Simulation summary

| Compound | Symmetry | Method | Compression modulus [GPa] | observed |
|---|---|---|---|---|
| iron boride (Fe5B6) | Cmmm | r2SCAN | 237 | - |
| orthoenstatite-type MgGeO3 | - | r2SCAN | 118 | MgGeO3 (ilmenite, R-3): bulk modulus = 195 GPa (diamond-anvil powder XRD) |